DFT results

We ran DFT-HSE06 on the $\mathrm{P_{N}}$ defect in ordered Sc$_{0.125}$Al$_{0.875}$N (#8) (alloy with ordered site occupancy, 2a crystallographic site with 4 adjacent aluminum atoms, 1.94 Å away on average) and found that its distance between P and its nearest neighbor Al in the 0 charge state is 2.24 Å and its off-centre displacement of the P atom at charge 0 is 0.03 Å. When interstitial P in zinc-blende AlAs (F-43m) is calculated with DFT-HSE06, the distance between P and its nearest neighbor Al in the -1 charge state is 2.23 Å. When the $\mathrm{P_{O}}$ defect in alpha-aluminium oxide (#167) is calculated with DFT-r2SCAN, the distance between P and its nearest neighbor Al in the -1 charge state is 2.08 Å and the off-centre displacement of the P atom at charge -1 is 0.13 Å.